DFT results

Task: estimate the PET-MAD-S 1.6+D3(BJ) (machine-learned potential) result for a sheet of TiCl2 in R3m (3 layers).
Answer: energy of cleavage 0.34 J/m2

Task: estimate the rVV10 result for an ultrathin sheet of ordered Zr0.6Ti0.4S2 in C2/m (1-layer-thick film).
Answer: energy of cleavage 0.39 J/m2

Task: estimate the r2SCAN+D3(BJ) result for an ultrathin sheet of TeP2O6F2 in P-3 (1-layer-thick film).
Answer: energy of cleavage 0.19 J/m2

Q: What does r2SCAN+rVV10 give for an ultrathin sheet of Ag2WSe4 in I-42m (2 layers thick)?
A: The energy of cleavage is 0.33 J/m2.